First-principles data

orthorhombic TiPdPt (space group Pnma, No. 62) by DFT-r2SCAN → V/N 15 Å³ per atom
orthorhombic TiTa2Sb (space group Ama2, No. 40) by DFT-r2SCAN → bulk elastic modulus 172 GPa
orthorhombic La2MgAl2 (space group Cmmm, No. 65) by DFT-r2SCAN → PDOS(EF) of lanthanum 5d orbitals per eV per atom of La 1.64, PDOS(EF) of lanthanum 4f orbitals per eV per atom of La 0.10, PDOS(EF) of aluminum 3p orbitals per eV per atom of Al 0.58
monoclinic Ca2MgSn3Te6 (space group C2/m, No. 12) by r2SCAN+rVV10 → me*[001] 0.27 m_e, electron effective mass along the b axis 0.46 m_e, electron effective mass m* parallel to the reciprocal axis a* 2.1 m_e